First-principles data

glassy InGaZnO4, Ga atom (bonded to 4 O; 3.01 Å from the defect) at an O vacancy (charge +2; the missing O was bonded to 2 Ga and 1 Zn; nearest metals Ga at 2.3 Å, Zn at 2.6 Å, Ga at 3.0 Å, Ga at 3.4 Å and Zn at 3.4 Å) by HSE06 on r2SCAN geometries (remark: such values missed their lab check; a learned potential made the glass; the sign means little, as η is near 1) -> ⁷¹Ga quadrupole coupling C_Q (eQV_zz/h) 16.5 MHz
glassy Ga2O3, Ga atom (bonded to 4 O; 3.89 Å from the defect) at an O vacancy holding one H (charge -1; as H on metal; the missing O was bonded to 3 Ga; nearest metals Ga at 1.7 Å, Ga at 1.8 Å, Ga at 2.5 Å, Ga at 3.0 Å and Ga at 3.7 Å) by r2SCAN meta-GGA (remark: such values missed their lab check; a learned potential made the glass; metals trap two of the electrons, and in HSE06 such forms are almost never as stable as charge +1) -> ⁷¹Ga quadrupole coupling C_Q (eQV_zz/h) -20.9 MHz, asymmetry parameter η of the electric field gradient tensor 0.71